RPBE//r2SCAN+rVV10 gives the reaction Hf* + 4 F* + 3 SiI4(g) → Hf vacancy + HfFI3(g) + 3 SiFI3(g) at a top Hf atom (originally bonded to 6 F) on HfOF2 (amorphous) (1.39 nm² cell) (remark: r2SCAN+rVV10 missed its lab check on which materials etch; one site of one small amorphous model) an overall ΔE per removed atom of 0.41 eV.
ωB97M-V/SMD//B3LYP-D4 predicts that Ge–Si bond oxidation in Ge(OH)3-SiH3 (SiGe cluster model) by aqueous H2SO5 (3 further explicit waters, etchant at 1 mol/L, its parts already together, multistep oxidation) (remark: this method missed its lab check) has a ΔG of the reactant complex vs. separated reactants (25 °C) of 7.1 kJ/mol, a Gibbs energy of the first transition state relative to the separated reactants (Si-O forms, Ge-Si breaks and 2 H transfers, 25 °C) of 70.1 kJ/mol, a Gibbs energy of the reaction intermediate referenced to the infinitely separated reactants (after bond scission, with no group in its place, 25 °C) of -34.0 kJ/mol, a Gibbs energy of the second transition state relative to the separated reactants (Ge-O forms, O-O breaks and 2 H transfers, 25 °C) of 35.0 kJ/mol and a G_rel of the product complex (25 °C, reference: infinitely separated reactants) of -437.6 kJ/mol.
DD-PBE0 on HSE06 geometries predicts that a nearest-neighbor C_N–Hf_Al pair in wurtzite aluminium nitride (charge +1, spin 1/2, about C3v symmetry, nucleus: Al with 4 N at 1.89 Å, 4.26 Å from the atom with the most spin, mean of 6 alike) has an e²qQ/h of ²⁷Al of 1.11 MHz and a spin density integrated over the atom's Voronoi cell of 0.002 electrons.
HSE06 ΔSCF on r2SCAN+rVV10 geometries predicts that a surface Si atom (bonded to 4 O, and to N of the adsorbate; 1.4 Å below the adsorbate-free surface's top heavy atom) beside intact adsorbed SiH(NMe2)3 on dried amorphous SiO2 surface with strained, exposed Si and a free OH density of 1.4 nm⁻² (coverage 0.69 per nm²) (remark: its lab check passed, but had no case like this; one small patch, and a learned potential made the glass; the surface is metastable, as it has a lower form; at best metastable, as a reacted form is lower) has a Si 2p3/2 BE (vs. E_vac of the adsorbate-free surface, one-point calibration to experiment) of 109.21 eV and a binding energy offset of the silicon 2p3/2 photoemission peak from the substrate's own peak of 0.36 eV.
RPBE//rev-vdW-DF2 predicts that adsorbed CF2CCHC(CF2)OH on θ-CuAl2(101) with mixed Al/Cu termination (remark: the same calculation in rev-vdW-DF2 missed its lab check) has an adsorption energy E_ads (negative = bound) of -0.92 eV and an energy of formation from H2O(g), CH4(g), HF(g) and H2(g) of 11.39 eV.
hybrid DFT (HSE06) predicts that a nearest-neighbor Hf_La–V_O pair in A-lanthanum sesquioxide (charge 0, spin 1/2, on the O site with 4 La at a mean 2.39 Å, about Cs symmetry, nucleus: La with 7 O at 2.36 to 2.69 Å, 3.9 Å from the atom with the most spin, mean of 2 alike) (remark: this charge is never the stable one) has a spin density integrated over the atom's Voronoi cell of 0.005 electrons, a d-projected spin magnetization within the atom's PAW sphere of 0.003 electrons and a f component of the site's PAW-sphere spin magnetisation of 0.001 electrons.
PBEsol on HSE06 geometries gives the point defect W_Ga in monoclinic indium gallium zinc oxide (InGaZnO4) [P2/m] (Ga and Zn ordered in rows, charge +1, spin 1, about Cs symmetry, nucleus: In with 6 O at 2.15 to 2.26 Å, 3.7 Å from the atom with the most spin) a quadrupolar coupling constant CQ of ¹¹⁵In of 202 MHz and a spin density integrated over the atom's Voronoi cell of 0.006 electrons.
LAK on r2SCAN geometries gives a Ga atom (bonded to 4 O at 1.80 to 1.89 Å) (the higher in coupling of 2 such) in amorphous In-Ga-Zn-O (In:Ga:Zn = 1:2:1) (defect-free, quenched sample 5) (remark: such values missed their lab check; a learned potential made the glass) a ⁷¹Ga quadrupolar coupling constant C_Q of 17.8 MHz.